Compound, Space group, System, Functional, Remark, Result
MnTa₃Mg₄N₈, R-3m, "neutral vacant magnesium site (site 2 of 2), simulation box of 32 atoms", HSEsol, -, total spin magnetic moment of the cell 9.768 Bohr magnetons; largest single-site spin moment (m_max) 4.175 Bohr magnetons
Al₃Ga₂N₅, Imm2, "gallium-site cadmium, 1 out of 10", r2SCAN+D3(BJ)-ATM, -, total spin magnetic moment of the cell 1 Bohr magnetons; largest single-site spin moment (m_max) 0.276 Bohr magnetons
VNCl₄, P-1, "nitrogen-site carbon, 1 out of 6", r2SCAN+D3(BJ), -, total spin magnetic moment of the cell 1 Bohr magnetons
Al₅GaSb₆, Pmm2, "neutral gallium-on-antimony antisite defect (site 1 of 4), simulation box of 48 atoms", DD-PBE0, doubtful, total spin magnetic moment of the cell 2 Bohr magnetons
Al₂ScB₃N₆, Cm, "aluminum-site germanium (site 2 of 2), 1 out of 6", r2SCAN, -, total spin magnetic moment of the cell 1 Bohr magnetons; largest single-site spin moment (m_max) 0.187 Bohr magnetons
CrN (chromium nitride), I4/mmm, "chromium-site titanium, 1 out of 16", TASK, "doubtful: the moment doesn't fit the electron count, so bands are partly filled on this k-mesh", total spin magnetic moment of the cell 3.166 Bohr magnetons; largest single-site spin moment (m_max) 2.963 Bohr magnetons
KLaTi2O6, Imm2, "neutral K-on-La antisite, 40-atom cell", r2SCAN+rVV10, -, total spin magnetic moment of the cell 2 Bohr magnetons; largest single-site spin moment (m_max) 0.126 Bohr magnetons
MgCaRb₂Sb₂, P-4m2, "neutral vacant antimony site, simulation box of 24 atoms", mTASK, doubtful, total spin magnetic moment of the cell 1 Bohr magnetons
CsRbCdHgSb2, P3m1, "Ga substituting for Hg, 1 in 4", r2SCAN+D3(BJ)-ATM, "doubtful: the moment doesn't fit the electron count, so bands are partly filled on this k-mesh", total spin magnetic moment of the cell 0.778 Bohr magnetons; largest single-site spin moment (m_max) 0.144 Bohr magnetons
YFBr₂, -, "neutral vacant fluorine site in a sheet, simulation box of 36 atoms", r2SCAN+rVV10, -, total spin magnetic moment of the cell 1 Bohr magnetons; largest single-site spin moment (m_max) 0.076 Bohr magnetons
Ni3V2O8, Cmce, "F substituting for O (site 2 of 3), 1 in 16", PBEsol, -, total spin magnetic moment of the cell 11 Bohr magnetons; largest single-site spin moment (m_max) 1.457 Bohr magnetons
CoMgF₅, C2/c, "neutral vacant fluorine site (site 3 of 3), simulation box of 28 atoms", PBEsol, not the ground state, total spin magnetic moment of the cell 15 Bohr magnetons; largest single-site spin moment (m_max) 2.974 Bohr magnetons